DFT results

formula, symmetry, functional, formation energy [eV/atom]
rhombohedral CdO6TeZn2, #146, DFT-r2SCAN, -1.36